crystal; symmetry; system; lab value; theory; remark; result
SiC; #5; -; -; PBE+D3; -; average DOS within approximately ±0.4 eV of the Fermi level 0.188 states/eV per atom
In4GaSbAs4; Imm2; -; -; LDA; -; ΔHf -0.20 eV/atom
SiSn; Cm; Ge substituting for Si (site 5 of 5), 1 in 15; -; HSE06@PBE; -; "calculated largest energy gap near the Fermi level 0.911 eV; calculated ε(lowest unoccupied) − ε(highest occupied) 0.911 eV"
K3NbO8; I-42m; N substituting for O (3-fold site), 1 in 16; -; r²SCAN; -; "cell spin magnetic moment 1 Bohr magnetons; maximum local spin moment 0.348 Bohr magnetons"
baddeleyite (ZrO2); -; (010) facet, t_film = 5.2 Å; ZrO2 (phase not stated): electron affinity 2.5 eV; PBEsol; -; electron affinity (EA) 1.58 eV
alpha-Bi; -; (11-20) facet, t_film = 13.6 Å; Bi (phase not stated): mean surface energy 0.501 J/m² (509 to 518 K); MACE-MPA-0 (machine-learned potential); -; surface energy per unit area 0.29 J/m^2
ScInSe3; P3m1; -; -; LDA; doubtful; mean clamped-ion dielectric constant 9.346
Sn3MgO4; #11; -; -; WC; -; harmonic average of the effective mass of holes over crystal directions 2.577 m_0